Calculated properties

Formula; Symmetry; Theory; Bulk modulus [GPa]
orthorhombic CaSnSSe; Pmm2; LDA; 55
SnBiO2I; I4mm; rev-vdW-DF2; 40
monoclinic Ga5P2As3; C2; PBEsol; 75
Zn2ZrO4; C2/m; MACE-MPA-0 (machine-learned potential); 130
Hf3TaRh2; P4/mmm; PBEsol; 179
triclinic InFeCl6; P-1; PBEsol; 29
monoclinic Hf4Ta2Nb2SiGe3; C2; PET-OMat-S (machine-learned potential); 157
W2Nb2CN; P3m1; PET-MAD-S 1.6 (machine-learned potential); 262